an isolated Ta⁰–Tl⁰ atom pair (lowest of the calculated electronic states) was studied in scalar-relativistic r2SCAN, where its HOMO energy at 1.6 Å equals -3.79 eV, its HOMO energy at 1.8 Å equals -3.71 eV, its HOMO energy at 2 Å equals -3.80 eV, its HOMO energy at 2.2 Å equals -3.58 eV, its HOMO energy at 2.4 Å equals -3.45 eV and its HOMO energy at 2.6 Å equals -4.28 eV.
an isolated Co⁰–Cd⁰ atom pair (lowest of the calculated electronic states) was studied in scalar-relativistic r2SCAN, where its HOMO energy at 0.7 Å equals -5.09 eV, its HOMO energy at 0.8 Å equals -5.03 eV, its HOMO energy at 0.9 Å equals -4.88 eV, its HOMO energy at 1 Å equals -4.72 eV, its HOMO energy at 1.1 Å equals -4.84 eV and its HOMO energy at 1.2 Å equals -4.09 eV.
Within scalar-relativistic r2SCAN, an isolated pair of neutral Be and Bi atoms (lowest electronic state found) is found to have a HOMO energy at 1 Å of -6.35 eV, a HOMO energy at 1.1 Å of -6.25 eV, a HOMO energy at 1.2 Å of -6.09 eV, a HOMO energy at 1.3 Å of -5.88 eV, a HOMO energy at 1.4 Å of -5.65 eV and a HOMO energy at 1.5 Å of -5.65 eV.
Within scalar-relativistic r2SCAN, an isolated V⁰–Xe⁰ atom pair (lowest of the calculated electronic states) is found to have a HOMO energy at 2.2 Å of -2.66 eV, a HOMO energy at 2.4 Å of -2.64 eV, a HOMO energy at 2.6 Å of -2.65 eV, a HOMO energy at 2.8 Å of -2.67 eV and a HOMO energy at 3 Å of -2.69 eV.
Within scalar-relativistic r2SCAN, an isolated pair of neutral F and Hg atoms (lowest electronic state found) is found to have a HOMO energy at 0.25 Å of -1.96 eV, a HOMO energy at 0.3 Å of -1.58 eV, a HOMO energy at 0.35 Å of -1.82 eV, a HOMO energy at 0.4 Å of -2.87 eV, a HOMO energy at 0.45 Å of -3.76 eV and a HOMO energy at 0.5 Å of -4.13 eV.
an isolated Cs⁰–Ta⁰ atom pair (lowest of the calculated electronic states) was studied in scalar-relativistic r2SCAN, where its HOMO energy at 2.6 Å equals -3.06 eV and its HOMO energy at 2.8 Å equals -2.92 eV.
an isolated Pd⁰–Ag⁰ atom pair (lowest of the calculated electronic states) was studied in scalar-relativistic r2SCAN, where its HOMO energy at 1.4 Å equals -4.17 eV, its HOMO energy at 1.5 Å equals -4.27 eV, its HOMO energy at 1.6 Å equals -4.59 eV, its HOMO energy at 1.8 Å equals -5.32 eV, its HOMO energy at 2 Å equals -5.44 eV and its HOMO energy at 2.2 Å equals -5.17 eV.
Within scalar-relativistic r2SCAN, an isolated Cu⁰–Tc⁰ atom pair (lowest of the calculated electronic states) is found to have a HOMO energy at 1.3 Å of -3.74 eV, a HOMO energy at 1.4 Å of -3.68 eV, a HOMO energy at 1.5 Å of -3.77 eV, a HOMO energy at 1.6 Å of -3.54 eV, a HOMO energy at 1.8 Å of -3.36 eV and a HOMO energy at 2 Å of -3.28 eV.
an isolated W⁰–Ir⁰ atom pair (lowest of the calculated electronic states) was studied in scalar-relativistic r2SCAN, where its HOMO energy at 0.45 Å equals -3.62 eV, its HOMO energy at 0.5 Å equals -2.98 eV, its HOMO energy at 0.6 Å equals -4.07 eV, its HOMO energy at 0.7 Å equals -4.49 eV, its HOMO energy at 0.8 Å equals -4.67 eV and its HOMO energy at 0.9 Å equals -4.74 eV.
an isolated pair of neutral Zr and Rh atoms (lowest electronic state found) was studied in scalar-relativistic r2SCAN, where its HOMO energy at 1.3 Å equals -3.27 eV, its HOMO energy at 1.4 Å equals -3.28 eV, its HOMO energy at 1.5 Å equals -3.23 eV, its HOMO energy at 1.6 Å equals -3.19 eV, its HOMO energy at 1.8 Å equals -2.74 eV and its HOMO energy at 2 Å equals -3.03 eV.
an isolated Se⁰–Tl⁰ atom pair (lowest of the calculated electronic states) was studied in scalar-relativistic r2SCAN, where its HOMO energy at 0.35 Å equals -4.39 eV, its HOMO energy at 0.4 Å equals -4.16 eV, its HOMO energy at 0.45 Å equals -2.93 eV, its HOMO energy at 0.5 Å equals -3.05 eV, its HOMO energy at 0.6 Å equals -3.27 eV and its HOMO energy at 0.7 Å equals -2.73 eV.
an isolated pair of neutral Ne and La atoms (lowest electronic state found) was studied in scalar-relativistic r2SCAN, where its HOMO energy at 1.1 Å equals -3.07 eV, its HOMO energy at 1.2 Å equals -3.11 eV, its HOMO energy at 1.3 Å equals -3.13 eV, its HOMO energy at 1.4 Å equals -3.08 eV, its HOMO energy at 1.5 Å equals -3.01 eV and its HOMO energy at 1.6 Å equals -2.96 eV.
an isolated pair of neutral Cr and Rb atoms (lowest electronic state found) was studied in scalar-relativistic r2SCAN, where its HOMO energy at 1.2 Å equals -3.09 eV, its HOMO energy at 1.3 Å equals -2.89 eV, its HOMO energy at 1.4 Å equals -2.58 eV, its HOMO energy at 1.5 Å equals -2.70 eV, its HOMO energy at 1.6 Å equals -2.79 eV and its HOMO energy at 1.8 Å equals -3.10 eV.
Within scalar-relativistic r2SCAN, an isolated O⁰–Ar⁰ atom pair (lowest of the calculated electronic states) is found to have a HOMO energy at 2.4 Å of -7.59 eV, a HOMO energy at 2.6 Å of -7.72 eV and a HOMO energy at 2.8 Å of -7.80 eV.
Within scalar-relativistic r2SCAN, an isolated Ar⁰–Ba⁰ atom pair (lowest of the calculated electronic states) is found to have a HOMO energy at 0.6 Å of -4.14 eV, a HOMO energy at 0.7 Å of -4.31 eV, a HOMO energy at 0.8 Å of -4.77 eV, a HOMO energy at 0.9 Å of -2.99 eV, a HOMO energy at 1 Å of -2.49 eV and a HOMO energy at 1.1 Å of -3.10 eV.
an isolated Mg⁰–Rb⁰ atom pair (lowest of the calculated electronic states) was studied in scalar-relativistic r2SCAN, where its HOMO energy at 0.5 Å equals -2.48 eV, its HOMO energy at 0.6 Å equals -2.76 eV, its HOMO energy at 0.7 Å equals -2.39 eV, its HOMO energy at 0.8 Å equals -3.51 eV, its HOMO energy at 0.9 Å equals -2.92 eV and its HOMO energy at 1 Å equals -2.41 eV.